Crystal & Space group & Theory & Formation energy [eV per atom] \\
\hline
Ag6IrBr12 & R-3 & r2SCAN+rVV10 & -0.35 \\
La3In2Ga3O12 & Ia-3d & r2SCAN meta-GGA & -2.71 \\
K$_2$NpO$_2$Cl$_4$ & C2/m, monoclinic & r2SCAN+rVV10 & -2.42 \\
TaRhIr & P6$_3$/mmc, hexagonal & r2SCAN meta-GGA & -0.60 \\
K2CeDySe4 & P2/m & r2SCAN+rVV10 & -2.04 \\
KOsTeO$_6$ & P312, trigonal & r2SCAN meta-GGA & -1.30 \\
YNb$_2$Ir$_2$ & I4/mmm, tetragonal & r2SCAN meta-GGA & -0.65 \\
KFeNbTe$_3$ & P2$_1$/m, monoclinic & r2SCAN+rVV10 & -0.62 \\